Simulation summary

1. Zn4SSeTe2 (P3m1, #156): GGA-PBEsol unit-cell parameter a 4.082 angstrom, unit-cell parameter c 13.40 angstrom, mass per unit volume 5.391 g/cm3, average distance from each atom to its closest neighbor 2.462 angstrom, minimum nearest-neighbour distance 2.318 angstrom
2. ScGa2AlN4 (P2/m, #10): GGA-PBE average electron effective mass 0.28 m_e
3. (11-20) Ga2Al3As4Sb surface (R3m, #160), 4.1 Å thick film: GGA-PBEsol surface formation energy 0.58 J/m2
4. (0 0 1) pyrite-type osmium disulfide surface, 11.3 Å thick film: PET-OMat-S (machine-learned potential) surface formation energy 1.28 J/m2